DFT results

Q: What does r2SCAN meta-GGA give for hexagonal LaAuIn [No. 189]?
A: The r.m.s. amplitude of thermal vibration of La along the c-axis at T = 298 K is 0.094 angstrom, the rms vibrational amplitude of lanthanum in a direction perpendicular to c at 298 K is 0.092 angstrom, the r.m.s. amplitude of thermal vibration of Au along the c-axis at T = 298 K is 0.099 angstrom, the rms vibrational amplitude of gold in a direction perpendicular to c at 298 K is 0.101 angstrom, the r.m.s. amplitude of thermal vibration of In along the c-axis at T = 298 K is 0.096 angstrom and the rms vibrational amplitude of indium in a direction perpendicular to c at 298 K is 0.095 angstrom.

Q: What does r2SCAN+rVV10 give for Y4MgSe7 [Cm]?
A: The Ps is 23.4 μC/cm2, the barrier height for polarisation switching, upper bound is 26.0 meV/atom, the polar well depth ΔE per atom (upper bound) is 10.0 meV/atom, the intrinsic coercive field Ec (upper bound) is 29.3 MV/cm and the excess energy of the non-polar reference phase over the polar crystal is 10.0 meV/atom.